Calculated properties

r2SCAN meta-GGA gives Se at the Σ5 (210)[001] symmetric tilt grain boundary in fcc Cu (most stable interstitial site, one solute atom per 0.86 nm²) (remark: this method missed its lab check) a segregation energy relative to a substitutional site in bulk Cu (negative = favorable segregation) of -0.17 eV.